Calculated properties

## amorphous In-Ga-Zn oxide (In:Ga:Zn = 4:1:1), O atom (neighbours Zn at 1.91 Å (which has 4 O), In at 2.10 Å (6 O), In at 2.24 Å (5 O), In at 2.36 Å (6 O); 3.84 Å from the defect) at an O vacancy holding one H (charge -1; as H on metal; the missing O was bonded to 2 In and 2 Ga; nearest metals Ga at 1.8 Å, Ga at 2.2 Å, In at 2.3 Å, In at 2.3 Å and Ga at 3.4 Å)
r2SCAN ΔSCF results
remark: not checked against measurements; a learned potential made the glass; the structure isn't a minimum in HSE06; it may ionize in a larger cell; metals trap two of the electrons, and in HSE06 such forms are almost never as stable as charge +1; without the cell's charged background, about 0.2 eV higher per unit of positive charge
core-level O 1s binding-energy shift (relative to its element's mean in the defect-free film): -0.04 eV

## amorphous InGaZnO4 of low density (5.24 g/cm³), O atom (bonded to 2 In and 1 Zn at 1.87 to 2.16 Å), defect-free, quenched sample 7
r2SCAN with semicore states results
remark: such values missed their lab check; a learned potential made the glass
quadrupole coupling C_Q of ¹⁷O: 4.52 MHz

## cubic ScAl$_{3}$ (Pm$\bar{3}$m, No. 221), one Cl atom captured by the Al monovacancy, Cl next to 8 Al and 4 Sc
r2SCAN results
Bader charge of Cl: -1.01 e
Bader volume of Cl: 21.0 Å³

## amorphous Si$_{28}$B$_{6}$P$_{4}$O$_{75}$ (BPSG, 3 B : 2 P : 14 Si), reaction P-O + H2O → P-OH + H-O of one molecule with one P-O bond, at one 1.56 Å bond picked as typical, with the attacked P bonded to 4 O, and the leaving O to 1 P and 1 Si at an angle of 151° to the bond
transition-state theory on r2SCAN+rVV10 results
remark: not checked against measurements; the glass is a bond-switching model; other bonds change too; may be several orders of magnitude too high; the highest of 2 saddles; the H passes by way of another atom; a higher saddle may lie on the way; no tunnelling or back reaction
log10 of the rate per bond in s⁻¹ (in equilibrium with the gas at 1 bar, 25 °C): -21.6

## amorphous In-Ga-Zn oxide (In:Ga:Zn = 2:1:1), Zn atom (bonded to 4 O; 3.48 Å from the defect) at an O vacancy (charge 0; the missing O was bonded to 1 In, 1 Ga and 1 Zn; nearest metals Ga at 1.5 Å, In at 1.7 Å, Zn at 2.0 Å, Ga at 3.1 Å and Zn at 3.5 Å)
r2SCAN results
remark: such values missed their lab check; a learned potential made the glass
quadrupole coupling C_Q of ⁶⁷Zn: 12.0 MHz
field-gradient asymmetry η: 0.76

## aniline adsorbed on bare α-quartz SiO2(0001), closed by siloxane bridges, coverage 0.70 per nm², intact
r2SCAN+rVV10 results
deformation energy of the surface: 0.02 eV
deformation energy of the adsorbate: 0.00 eV
interaction energy of the deformed adsorbate and surface: -0.54 eV
nonlocal dispersion term of the adsorption energy: -0.33 eV

## reaction chain-C6* → CCCCC* + C* on Al/Rh-terminated RhAl(110), chain-C6: a chain of bare carbon atoms
harmonic transition-state theory on r2SCAN+rVV10//rev-vdW-DF2 results
remark: the same calculation in rev-vdW-DF2 missed its lab check on barriers
log10 of the forward rate constant in s⁻¹ (200 °C): -15.0
log10 of the forward rate constant in s⁻¹ (300 °C): -10.2
log10 of the forward rate constant in s⁻¹ (400 °C): -6.9
log10 of the backward rate constant in s⁻¹ (300 °C, per site at unit coverages): 1.8

## single Ru atom adsorbed at a close-packed step of Cu(100)
RPBE results
remark: the adatom is metastable, as it's lower once it enters or rearranges the surface
energy at the step's foot relative to the terrace: -0.482 eV

## an isolated pair of neutral As and Re atoms, lowest electronic state found, relative to the separate atoms
scalar-relativistic Hartree-Fock results
remark: not checked against measurements
interaction energy (0.35 Å apart): 8508.4 eV
interaction energy (0.4 Å apart): 5794.6 eV
interaction energy (0.45 Å apart): 4083.1 eV
interaction energy (0.5 Å apart): 2936.2 eV
interaction energy (0.6 Å apart): 1537.2 eV
interaction energy (0.7 Å apart): 848.7 eV

## dissociation of adsorbed CH$_{2}$NH into adsorbed CHNH and H on Mo/N-terminated β-Mo$_{2}$N(001)
rev-vdW-DF2 results
remark: this method missed its lab check
activation barrier from the adsorbed reactant: 0.40 eV
energy of the transition state relative to the gas-phase reactant: -2.13 eV

## 2H-MoS2 (P63/mmc), K on Mo's site
r2SCAN+rVV10 with HSE06 band edges results
remark: a charge may not be stable; a lower state may be missing; a further charge may be stable
lowest stable charge: -3 e

## dissociative electron ionisation of an isolated SiCl(OH)$_{2}$ molecule giving neutral Si(OH)$_{2}$, Cl⁺ and 2 outgoing electrons
r2SCAN-D4//ωB97X-D3(BJ) results
remark: not checked against measurements
thermochemical threshold energy at 0 K: 16.08 eV

## NaCl-type Al$_{0.75}$Sc$_{0.25}$N with Y substituting 2.08% of the cations, stress-free, one quasi-random Al35Sc12YN48 cell
r2SCAN results
remark: the same calculation in r2SCAN+rVV10 missed its lab check
energy relative to the wurtzite phase: 214.7 meV per formula unit

## gas-phase dissociative electron attachment e⁻ + CF3CH=CHF → CF3 + CHF=CH⁻, parent molecule: (E)-1,3,3,3-tetrafluoropropene
PBE0-D3(BJ)//ωB97X-D3(BJ) results
remark: not checked against measurements
thermochemical threshold energy at 0 K: 3.23 eV

## amorphous In-Ga-Zn-O (In:Ga:Zn = 1:3:2), O atom (neighbours Ga at 1.81 Å (which has 4 O), Zn at 1.93 Å (4 O), In at 2.09 Å (5 O)), defect-free, quenched sample 4, 1 eV broadening, energy scale calibrated to ZnO's measured peak
r2SCAN with half a core hole results
remark: not checked against measurements; a learned potential made the glass
peak cross-section of the O K-edge absorption (1st of 3 peaks): 1.19 Mb
peak cross-section of the O K-edge absorption (2nd of 3 peaks): 0.68 Mb
peak cross-section of the O K-edge absorption (3rd of 3 peaks): 0.51 Mb

## HfO2 (Pca21), interstitial H next to interstitial O, charge 0, spin 1/2, about C1 symmetry, nucleus: Hf with 7 O at 2.09 to 2.21 Å, 3.6 Å from the atom with the most spin
HSE06 results
remark: this charge is never the stable one; the electron may be partly the host's own; the isotropic part lacks core polarization
isotropic ¹⁷⁷Hf hyperfine coupling a: -11.1 MHz
axial ¹⁷⁷Hf hyperfine coupling b (A∥ = a + 2b): 0.77 MHz

## the gas-phase dissociation CoH2 → CoH + H
B2GP-PLYP-D3(BJ)//ωB97X-D3(BJ) results
remark: not checked against measurements; spin-contaminated; an electronic state is unsure
bond dissociation energy at 0 K: 2.85 eV

## isolated Zr⁰–Sn⁰ atom pair, lowest electronic state found, spin-unrestricted
scalar-relativistic r2SCAN results
expectation value of S² (0.7 Å apart): 2.00
expectation value of S² (0.8 Å apart): 2.00
expectation value of S² (0.9 Å apart): 2.01
expectation value of S² (1 Å apart): 2.01
expectation value of S² (1.1 Å apart): 2.01
expectation value of S² (1.2 Å apart): 2.01

## oxygen vacancy (V_O) close to the interface between amorphous HfO$_{2}$ and amorphous InGa$_{3}$Zn$_{2}$O$_{8}$, 3.0 Å into the amorphous HfO2 from interface 2, at a site bonded to 3 Hf
HSE06 results
remark: one site in one model; this method missed its lab check
isotropic Hf-177 hyperfine coupling of the atom with the most spin (charge state +1): 247.7 MHz

## isolated P⁰–Xe⁰ atom pair, lowest electronic state found, relative to the separate atoms
scalar-relativistic ωB97M-V results
remark: not checked against measurements
interaction energy (3.25 Å apart): 0.152 eV
interaction energy (3.5 Å apart): 0.047 eV
interaction energy (3.75 Å apart): 0.003 eV

## rutile TiO$_{2}$, H$_{\mathrm{i}}$, charge 0, spin 1/2, about C1 symmetry, nucleus: Ti with 6 O at 1.91 to 2.00 Å, 3.5 Å from the atom with the most spin
r2SCAN on HSE06 geometries results
remark: not checked against measurements; the sign means little, as η is near 1
quadrupole coupling eQVzz/h of ⁴⁷Ti: -12.0 MHz

## MgO (Fm-3m), P on O's site, in its lowest form at each charge
r2SCAN results
remark: not checked against measurements
transition level above valence band (+1/0): 1.50 eV
pressure coefficient of the transition level's height above the valence band (+1/0): 10 meV/GPa
pressure coefficient of the transition level's depth below the conduction band (+1/0): 51 meV/GPa

## O vacancy with added 2 H near the interface of orthorhombic Hf0.5Zr0.5O2(100) on amorphous SiO2, 0.7 Å into the orthorhombic Hf0.5Zr0.5O2 from interface 1
TASK results
remark: one site in one model; shallow levels aren't counted; the passivant doesn't stay bonded at the defect; its depth differs with its charge
stable charge with the Fermi level at the VBM of orthorhombic Hf0.5Zr0.5O2: 4 e
stable charge with the Fermi level at the CBM of orthorhombic Hf0.5Zr0.5O2: 0.00 e

## NaCl-type Al$_{0.83}$Sc$_{0.17}$N with Lu substituting 16.7% of the cations, stress-free, one quasi-random Al32Sc8Lu8N48 cell
r2SCAN+rVV10 results
volume per cation site: 19.44 Å³

## anatase TiO2 with 1 Ca for Ti and 2 interstitial H in 16 formula units, lowest arrangement found, stress-free, space group C2
r2SCAN+rVV10 results
remark: not checked against measurements
effective coordination number of Ca: 6
largest displacement of Ca from its ideal site: 0.03 Å
largest displacement of O from its ideal site: 0.61 Å
mean bond length of H: 0.970 Å
shortest bond of H: 0.970 Å
effective coordination number of H: 1

## gas-phase reaction Ge(iPr-amd)2 → Ge(iPr-amd) + iPr-amd, iPr-amd: N,N'-diisopropylacetamidinato
a collision-limit estimate on PBE0-D3(BJ) results
remark: not checked against measurements
log10 of an upper bound on the high-pressure rate constant in s⁻¹ (200 °C): -8.5
log10 of an upper bound on the high-pressure rate constant in s⁻¹ (300 °C): -3.1
log10 of an upper bound on the high-pressure rate constant in s⁻¹ (400 °C): 0.7

## gas-phase ion-pair formation e⁻ + FeCpCl(CO)2 → FeCp(CO)2⁺ + Cl⁻ + e⁻
PBE0-D3(BJ)//ωB97X-D3(BJ) results
remark: not checked against measurements
thermochemical threshold energy at 0 K: 6.35 eV

## first transition state of Si-Ge bond breaking in the wet etching of SiGe by aqueous HF$_{2}$⁻ (cluster model Si(GeH$_{3}$)(OH)$_{2}$-GeH$_{3}$), no further explicit waters, etchant at 1 mol/L, associative path; at this point: Si-F forms
B3LYP-D4/C-PCM results
Si-Ge distance (bond to the leaving group): 2.395 Å
magnitude of the imaginary frequency: 85 cm-1
Si-F distance (forming bond): 2.202 Å
angle between the forming bond and the bond to the leaving group: 79 degrees

## amorphous gallium zinc oxide with an atomic Ga:Zn ratio of 1:2, Ga atom (bonded to 4 O; 3.52 Å from the defect) at interstitial H (charge -1; as H on metal; nearest metals Ga at 1.5 Å, Zn at 2.2 Å, Zn at 2.3 Å, Zn at 2.9 Å and Zn at 3.4 Å)
r2SCAN results
remark: such values missed their lab check; a learned potential made the glass; usually not the lowest form at this charge
quadrupole coupling C_Q of ⁷¹Ga: -14.8 MHz
field-gradient asymmetry η: 0.65

## monoclinic ordered Hf$_{0.5}$Zr$_{0.5}$O$_{2}$ (Pc, No. 7), nearest-neighbor N$_{\mathrm{O}}$–Al$_{\mathrm{Zr}}$ pair, an ordered alloy, in its lowest form at each charge
HSE06 results
remark: the supercell may bias an open shell's anisotropy; not checked against measurements
slope of the formation energy with tensile biaxial strain in the (001) plane (charge -1, Fermi level at the valence band top): 37 meV/%
slope of the formation energy with tensile strain under uniaxial stress along [100] (charge -1, Fermi level at the valence band top): 2 meV/%

## hexagonal SnHgCa (P6$_{3}$mc, No. 186), r2SCAN structure
r2SCAN results
mean Fermi velocity: 5.13 ×10⁵ m/s

## a 6-atom Ir cluster on W(110), lowest form found, unreacted with the surface
PBEsol results
remark: the same calculation in r2SCAN+rVV10 missed its lab check
binding energy per atom against isolated adatoms (positive if bound): 0.28 eV
energy to detach one atom as an isolated adatom: 0.35 eV
energy per atom relative to the bulk metal: -0.33 eV
binding energy per atom against free atoms (positive if bound): 8.71 eV
energy to split into adsorbed clusters of 4 and 2 atoms: 0.74 eV
energy to split into adsorbed clusters of 3 and 3 atoms: 0.80 eV